r2SCAN predicts that PbBi2O6 (#162) has a volume of 16.0 Å³/atom.
r2SCAN predicts that La2ScGaO6 (P21/c) has an energy of formation of -3.39 eV/atom.
r2SCAN gives Mg10In2O13 (#2) (non-spin-polarized) an energy of formation of -2.69 eV/atom.
HSE06 gives Sr4AgO6 (#15) a calculated band gap of 1.71 eV.